Simulation summary

Calculations on Zr2Co3Ga (P63/mmc) (compare: mixture) with RPBE yield an Eg (RPBE) of 0.00 eV.